{"formula": "PdAuSn6Bi2", "sg": "P2", "xc": "PBEsol", "lattice constant a [Å]": 6.558, "lattice constant b [Å]": 6.558, "lattice constant c [Å]": 6.685, "density [g/cm³]": 9.436, "mean distance to the nearest neighbour [Å]": 2.825, "β of the conventional cell [°]": 118.7}
{"formula": "CuSe2", "sg": "Pnnm", "case": "(100) surface, 12.7 Å film", "xc": "PBE", "work function [eV]": 5.0}
{"formula": "PbGe7", "sg": "Pmm2", "xc": "PBEsol", "density of states within about 0.4 eV of the Fermi level [states/eV per atom]": 0.093}
{"formula": "AlGa₄InN₆", "sg": "P3m1", "xc": "HSE06@PBE", "calculated widest gap near the Fermi level [eV]": 2.026, "calculated gap between filled and empty levels [eV]": 2.026}
{"formula": "In4PAs3", "sg": "Amm2", "case": "neutral In vacancy (next to 4 As), 32-atom cell, from the pure elements", "xc": "PBEsol", "formation energy [eV]": 3.1}
{"formula": "VLi₂O₂", "sg": "C2/m", "case": "neutral vanadium vacancy defect, 30-atom cell, from the pure elements", "xc": "PBEsol", "remark": "doubtful: the cell's symmetry or starting geometry may have kept it from a lower structure", "formation energy [eV]": -2.3}
{"formula": "Ga₂TlNaTe₄", "sg": "I422", "xc": "PBEsol", "longitudinal speed of sound in a polycrystal [km/s]": 2.750, "transverse speed of sound in a polycrystal [km/s]": 1.570, "elastic Debye temperature [K]": 170.1}
{"formula": "Sn₅SiGe₆", "sg": "P3m1", "case": "neutral Ge vacancy defect (site 4 of 6), 36-atom cell, from the pure elements", "xc": "PBEsol", "formation energy [eV]": 1.1}
{"formula": "CdMgF₄", "sg": "P4/mmm", "xc": "PBE+D3(BJ)", "remark": "doubtful: it includes the strain energy of another functional's geometry", "energy of mixing from CdF2 and MgF2 in the Fm-3m structure [meV/atom]": 33.52}
{"formula": "HfSnS2Se2", "sg": "Pm", "case": "sheet, 2 layers", "xc": "SevenNet-0+D3(BJ) (machine-learned potential)", "cleavage energy [J/m2]": 0.4}
{"formula": "AgNO2", "sg": "Imm2", "case": "sheet, 2 layers", "xc": "LDA", "ionization energy [eV]": 6.6}
{"formula": "Hf₂LaKO₆", "sg": "I4̄2m", "xc": "LDA", "calculated widest gap near the Fermi level [eV]": 4.117, "calculated gap between filled and empty levels [eV]": 4.117}
{"formula": "Ni₂AsI(112̄0) slab", "sg": "P6̄m2", "case": "3.7 Å film", "xc": "PBEsol", "density of states within about 0.2 eV of the Fermi level [states/eV per atom]": 1.040}
{"formula": "In(0001) slab", "sg": "P6₃/mmc", "case": "13.6 Å film", "xc": "WC", "remark": "doubtful: it includes the strain energy of another functional's geometry", "surface energy [J/m2]": 0.5, "lab value": "In (phase not stated): mean surface energy 0.674 J/m² (high temperature, printed temperature unit doubtful)"}
{"formula": "VTiHf₂O₈", "sg": "Cm", "xc": "r²SCAN", "remark": "doubtful", "mean electron effective mass [m_e]": 3.75}
{"formula": "rutile-type OsO₂(0 0 1) slab", "case": "8.0 Å film", "xc": "PBEsol", "mean distance to the nearest neighbour [Å]": 1.903, "distance between the film's outermost nuclei [Å]": 6.136, "shortest distance between two atoms [Å]": 1.842}